Calculated properties

1. Ruddlesden-Popper MnSr₂O₄: r²SCAN+U Bader volume averaged over Sr sites 15.8 Å^3, Bader volume averaged over Mn sites 6.5 Å^3, Bader volume averaged over O sites 12.9 Å^3
2. SnNi₂Er₆ (Immm): r²SCAN Bader volume averaged over Er sites 21.6 Å^3, Bader volume averaged over Ni sites 24.5 Å^3, Bader volume averaged over Sn sites 40.8 Å^3
3. TiCu₂S₃ (C2/m): r²SCAN Bader volume averaged over Cu sites 12.5 Å^3, Bader volume averaged over Ti sites 9.2 Å^3, Bader volume averaged over S sites 22.9 Å^3
4. Yb2C3 (I-43d): r²SCAN Bader volume averaged over Yb sites 14.4 Å^3, Bader volume averaged over C sites 13.0 Å^3